r²SCAN run on Ca1 Ni1 Pt1 (Imma, #74) finished: bulk modulus = 127 GPa
r²SCAN run on ordered PdIn0.5Ga0.5 (P6_3/mmc, #194) finished: abs(CQ) for In = 53.2 MHz, position of the highest-frequency peak in the indium NQR spectrum = 8.87 MHz, principal EFG component Vzz at the Ga site = 10.6 ×10²¹ V/m², (Vxx − Vyy)/Vzz at the Ga site = 0.00, abs(CQ) for Ga = 43.9 MHz, position of the highest-frequency peak in the gallium NQR spectrum = 21.9 MHz
r2SCAN+rVV10 run on Ce1 S4 Tl4 (C2/m, #12) finished: number of electrons in occupied 6s states per Tl atom = 1.8, barycentre of the filled part of the Tl 6s band referenced to the valence band edge Ev = -4.18 eV, number of electrons in occupied 6p states per Tl atom = 1.0, number of electrons in occupied 5d states per Ce atom = 2.1, number of electrons in occupied 4f states per Ce atom = 1.0, barycentre of the filled part of the Ce 4f band referenced to the valence band edge Ev = -1.08 eV
r2SCAN+U+rVV10 run on Cl8 Cs1 Cu2 Pt1 (R-3, #148) finished: Cu 3d partial density of states at the Fermi level per eV per Cu atom = 1.45, Pt 5d partial density of states at the Fermi level per eV per Pt atom = 0.21, Cl 3p partial density of states at the Fermi level per eV per Cl atom = 0.32
r²SCAN run on Nd3MnAlS7 (P63) finished: average Bader charge of Nd = 1.99 e, average Bader charge of Mn = 1.21 e, average Bader charge of Al = 2.36 e, average Bader charge of S = -1.36 e
r²SCAN run on Sc4SiSe2S (P2/m) finished: g(EF) = 0.38 per eV per atom
r²SCAN run on ordered Hf0.5Zr0.5TaGe (I4mm, #107) finished: elastic constant C11 = 215 GPa, elastic constant C12 = 173 GPa, elastic constant C13 = 92.8 GPa, elastic constant C33 = 325 GPa, elastic constant C44 = 83.8 GPa, elastic constant C66 = 162 GPa
r2SCAN+rVV10 run on Cu1 La2 Rb1 S1 Se3 (Cmcm, #63) finished: me* = 0.67 m_e
r²SCAN run on K3LiPb3O8 (R-3m) finished: bulk-to-shear modulus ratio = 1.87, P-wave velocity VP = 4.44 km/s, S-wave velocity VS = 2.48 km/s, Debye velocity = 2.76 km/s, TD = 329 K, minimal lattice thermal conductivity (k_min) = 0.84 W m⁻¹ K⁻¹
r²SCAN run on Ge2 Ir1 Zn1 (Cmcm, #63) finished: worst-axis ρ0λ = 27.2 ×10⁻¹⁶ Ω m²
r2SCAN+rVV10 run on C1 Cl8 Si3 (P-1, #2) finished: E_f = -1.25 eV atom⁻¹
r²SCAN run on Co1 In1 Sc2 (P4/mmm, #123) finished: Sc–Co nearest-neighbor distance = 2.76 angstrom, Sc–In nearest-neighbor distance = 3.10 angstrom
r²SCAN run on Ge2 Sc3 Zn4 (P-62m, #189) finished: interband ε2 at 3 eV = 18, interband ε2 at 5 eV = 9.8
r²SCAN run on Au1 Ga1 Ge1 (F-43m, #216) finished: plasma frequency ωp = 6.90 eV, rms Fermi velocity ⟨v_F²⟩^(1/2) = 11.3 ×10⁵ m/s, ρλ = 12.0 ×10⁻¹⁶ Ω m²
r²SCAN run on B1 Fe4 Gd1 (P6/mmm, #191) finished: number of electrons in occupied 2p states per B atom = 2.7, occupied B 2p band centre relative to EF = -3.82 eV
r²SCAN run on Ba2PtIn3 (Cm) finished: Ba 5d partial density of states at the Fermi level per eV per Ba atom = 0.28, Pt 5d partial density of states at the Fermi level per eV per Pt atom = 0.17, In 5s partial density of states at the Fermi level per eV per In atom = 0.037, In 5p partial density of states at the Fermi level per eV per In atom = 0.30